Calculated properties

According to PET-MAD-S 1.6 (machine-learned potential), Sr2IrPtGe6 (Amm2, no. 38) has a volume per atom of 20.4 A^3/atom.